Calculated properties

The Ta_Hf-H_i complex in orthorhombic hafnium(IV) oxide (HfO2) in Pca21 (charge -3, spin 1/2, about C1 symmetry, nucleus: O with 3 Hf at 2.04 to 2.61 Å and 1 Ta at 2.11 Å, 2.11 Å from the atom with the most spin) was studied in DD-PBE0 on HSE06 geometries (remark: the electron may be partly the host's own; the sign means little, as η is near 1), where its C_Q(¹⁷O) equals 1.67 MHz.

The Mg_Si-Sn_Si complex in α-quartz silicon(IV) oxide in P3221 (charge -1, spin 1/2, about C1 symmetry, nucleus: Si with 4 O at 1.60 to 1.62 Å, 4.62 Å from the atom with the most spin) was studied in r²SCAN on HSE06 geometries (remark: HSE06, which gave the structure, may spread the hole too far), where its Voronoi spin population of the atom equals 0.000 electrons.

Within r²SCAN on r²SCAN+rVV10 geometries, a surface Ga atom (bonded to 3 As, and to O of the adsorbate; 0.6 Å below the adsorbate-free surface's top heavy atom) beside intact adsorbed H2O2 on pristine In0.5Ga0.5As (110) facet (0.69 nm⁻² coverage) (remark: the alloy is an ordered stand-in; at best metastable, as a reacted form is lower) is found to have a ground-state partial charge on Ga from Bader analysis of 0.82 e and a Bader charge of Ga with the core hole (hole charge included) of 0.77 e.

the gas-phase dissociative electron attachment e⁻ + MnCp(CO)(N2) → MnCp(N2)⁻ (as loosely held pieces) + CO was studied in B2GP-PLYP-D3(BJ)//ωB97X-D3(BJ) (remark: not checked against measurements; a ground state's spin is unsure; spin-contaminated), where its thermochemical threshold E_th(0 K) equals -0.08 eV.

Within binary-encounter-Bethe (BEB) theory on G0W0 levels//ωB97X-D3(BJ), gaseous PPhCl2 (name: dichloro(phenyl)phosphine) (remark: not checked against measurements) is found to have a total electron impact ionisation cross-section at 70 eV of 24.0 Å², a total electron impact ionisation cross-section at 100 eV of 23.0 Å², a total electron impact ionisation cross-section at 200 eV of 17.8 Å², a total electron impact ionisation cross-section at 500 eV of 10.2 Å² and a total electron impact ionisation cross-section at 1000 eV of 6.16 Å².

Within DD-r²SCAN, a vacancy of Ti in anatase TiO2 in I41/amd (net spin 2 μB at charge 0 and 1 μB at charge -1, in a metastable form at charge -1) (remark: one charge is never the lowest (negative U)) is found to have an offset ΔQ of the potential energy curve minima for charge states 0 and -1 of 3.53 amu^½ Å and a largest atomic displacement between the 0 and -1 charge states of 0.54 Å.

B_Ti substitutional defect in amorphous Ti38B25N37 (mean across local environments, one per site) was studied in RPBE on r²SCAN geometries (remark: not checked against measurements; a learned potential made the glass; some hops don't start from their lowest state; sites were chosen for an easy hop of the host's atom), where its migration energy for exchange with a neighbouring Ti vacancy equals 0.78 eV.

Within optB86b-vdW, antiparallel bilayer MgCl2 sliding from AbC AcB to AbC BaC stacking (stacking listed bottom to top, anions in uppercase) (remark: not checked against measurements; this method probably binds layers somewhat too strongly) is found to have a binding energy between the layers of 15.83 meV Å⁻², a sliding energy barrier of 9.91 meV per unit cell and an area-normalized sliding barrier of 0.870 meV Å⁻².

Within PBE0-D3(BJ)//ωB97X-D3(BJ), the gas-phase dissociation BMe2(CH2Ph) → BMe2 + CH2Ph (remark: not checked against measurements) is found to have a dissociation energy at 0 K of 3.74 eV.

interstitial O atom in the vicinity of the a-HfO2/a-In3GaZn2O8 interface (charge-dependent bonding (+2: 3 Hf + 1 O, -2: 3 Hf), 5.1 Å within a-HfO2 from interface 1) was studied in HSE06 hybrid DFT (remark: one site in one model; shallow levels aren't counted; includes a wider rearrangement of the stack; the defect moves or rebonds away from this site), where its thermodynamically stable charge state with E_F at the valence band maximum of amorphous In3GaZn2O8 equals 0.00 e and its stable defect charge for the Fermi level at the bottom of the conduction band of amorphous In3GaZn2O8 equals -2 e.

F on O's site next to Fe on Ga's site in beta-Ga2O3 in C2/m (charge 0, spin 2, on the O site with 3 Ga at a mean 1.91 Å and the Ga site with 6 O at a mean 2.00 Å, about C1 symmetry, nucleus: Fe with 5 O at 1.98 to 2.19 Å and 1 F at 2.26 Å, part of the defect and with the most spin) was studied in PBEsol on HSE06 geometries, where its Voronoi spin population of the atom equals 3.636 electrons.

Na on Sr's site next to Na on Sr's site in tetragonal SrTiO3 in I4/mcm (charge -1, spin 1/2, about C1 symmetry, nucleus: Sr with 12 O at 2.59 to 2.93 Å, 2.79 Å from the atom with the most spin) was studied in r²SCAN on HSE06 geometries (remark: this charge is never the stable one; some of the distortion may be the host's own; the isotropic part lacks core polarization), where its a_iso(⁸⁷Sr) equals 3.42 MHz and its ⁸⁷Sr anisotropic hyperfine coupling b (A∥ = a + 2b) equals -0.10 MHz.

Within LAK on r²SCAN geometries, an O atom (bonded to 1 Ga and 3 Zn; to 1 Ga and 2 Zn without the defect; 2.63 Å from the defect) at interstitial H (charge -1; as H on metal; nearest metals Zn at 1.6 Å, Zn at 1.7 Å, Ga at 3.0 Å, Ga at 3.1 Å and Zn at 3.6 Å) in amorphous In-Ga-Zn oxide (In:Ga:Zn = 1:1:4) (remark: such values missed their lab check; a learned potential made the glass; usually not the lowest form at this charge) is found to have a ¹⁷O QCC (C_Q) of -2.46 MHz.

An O atom (bonded to 1 In, 1 Ga and 2 Zn; 3.74 Å from the defect) at interstitial H (charge +1; as a hydroxyl; nearest metals Ga at 2.5 Å, Ga at 2.5 Å, Ga at 3.3 Å, Zn at 3.4 Å and Ga at 3.5 Å) in amorphous indium gallium zinc oxide with an atomic ratio of In:Ga:Zn = 1:3:2 was studied in LAK on r²SCAN geometries (remark: such values missed their lab check; a learned potential made the glass; the sign means little, as η is near 1), where its ¹⁷O QCC (C_Q) equals -1.94 MHz.

Within rev-vdW-DF2, COOH adsorbed on the (10-15) surface of ruthenium precovered with 0.6 p-cymene per nm² (1.69 nm² cell, cymene: p-cymene) (remark: the search may have missed a lower arrangement of the layer) is found to have a shortest O–Ru bond length between adsorbate and surface of 2.12 Å, a shortest C–Ru bond length between adsorbate and surface of 2.05 Å, a longest oxygen-carbon bond length in the adsorbate of 1.35 Å and an O–H bond length in the adsorbate of 0.99 Å.

A Ga atom (with a share of the trapped electrons; neighbours O at 1.87, 1.98 and 2.02 Å; nearest metal Ga at 2.55 Å; 1.49 Å from the defect) at an O vacancy (charge 0; the missing O was bonded to 3 Ga; nearest metals Ga at 1.5 Å, Ga at 1.7 Å, Ga at 2.9 Å, Ga at 3.0 Å and Zn at 3.5 Å) in amorphous Ga-Zn oxide (Ga:Zn = 5:1) was studied in r2SCAN meta-GGA (remark: a learned potential made the glass), where its increase in s-electron count within the atomic sphere relative to the same atom without the defect equals 0.12.

the reaction Rh(MeCp)(chd)* → Rh(cyclo[C(CH2)CHCHCHCH])(chd)* + H* on Rh(100) (chd: 1,3-cyclohexadiene) was studied in r²SCAN+rVV10//rev-vdW-DF2 (remark: the same calculation in rev-vdW-DF2 missed its lab check), where its transition-state energy relative to the gas-phase reactant equals -1.88 eV.

The N_C-V_Si complex in 3C-carborundum in F-43m (most stable geometry for each charge state) was studied in DD-r²SCAN (remark: the spin is unsure; not checked against measurements), where its P_min (q = +1, E_F at VBM), lowest principal value of the elastic dipole tensor P_ij (P > 0 for expansion) equals -3.4 eV, its intermediate principal double-force moment of the defect (elastic dipole, positive = expansive), charge +1, Fermi level at the top of the valence band equals -2.1 eV and its largest elastic dipole eigenvalue at charge +1, Fermi energy at the valence-band maximum (positive if the lattice expands) equals 8.1 eV.

An O atom (neighbours Ga at 1.88 Å (which has 4 O), Ga at 1.93 Å (4 O), In at 2.13 Å (6 O); 1.45 Å from the defect) at an O vacancy (charge +2; the missing O was bonded to 1 In and 2 Ga; nearest metals Ga at 1.7 Å, In at 2.3 Å, Ga at 2.9 Å, Ga at 3.0 Å and In at 3.5 Å) in amorphous indium gallium zinc oxide with an atomic ratio of In:Ga:Zn = 3:2:1 was studied in r2SCAN meta-GGA (remark: not checked against measurements; a learned potential made the glass; without the cell's charged background, about 0.2 eV higher per unit of positive charge; with the core hole its sign may differ), where its O 1s BE shift (initial state only) vs. mean O BE of the defect-free film equals 0.58 eV and its initial-state O 1s core-level shift (CLS) from the same atom's binding energy in the pristine structure equals 0.50 eV.

O diffusion along the coincidence interface of Ru(0001) with N-terminated WC-type TaN(0001) (16:13 lattice match, 13.9° rotation, strains of 2.2% and 2.2% in TaN) was studied in RPBE (remark: the same calculation in r2SCAN missed its lab check; an idealized interface), where its ΔE_seg (reference: most stable solute site in bulk Ru, negative = segregation favored) equals -2.13 eV.

The Si_Zr-O_i complex in m-zirconium(IV) oxide (charge -1, spin 1/2, about C1 symmetry, nucleus: O with 1 Si at 1.63 Å and 1 Zr at 2.26 Å, part of the defect and with the most spin) was studied in HSE06 hybrid DFT (remark: this charge is never the stable one), where its p contribution to the site's PAW-sphere spin magnetisation equals 0.408 electrons.

An O atom (bonded to 1 In, 1 Ga and 1 Zn at 1.85 to 2.18 Å) in amorphous In-Ga-Zn oxide (In:Ga:Zn = 1:2:1) (defect-free, quenched sample 8) was studied in HSE06 on r²SCAN geometries (remark: such values missed their lab check; a learned potential made the glass), where its ¹⁷O QCC (C_Q) equals 6.31 MHz.

Within rev-vdW-DF2, the reaction Ru(acac)2(CO)2* → Ru(CH3C(O)CHC(CH2)O)(acac)(CO)2* + H* on Al/Ru-terminated RuAl(110) (acac: acetylacetonate) (remark: this method missed its lab check) is found to have an energy barrier for the surface reaction from the adsorbed initial state of 0.06 eV and a transition-state energy relative to the gas-phase reactant of -3.04 eV.

perovskite-type PbTiO3 ((110) film at -2% biaxial strain, space group Pm, pseudocubic axes a ≤ b, single domain at 0 K and fixed strain) was studied in DFT-LDA (remark: the same calculation in r2SCAN+rVV10 missed its lab check; the cell is polar, so this may be a frozen ferroelectric's response; one mode may be slightly unstable), where its smallest principal value of the zero-frequency dielectric tensor equals 41.1, its intermediate principal static dielectric constant equals 184 and its static relative permittivity ε_r (maximum principal value) equals 221.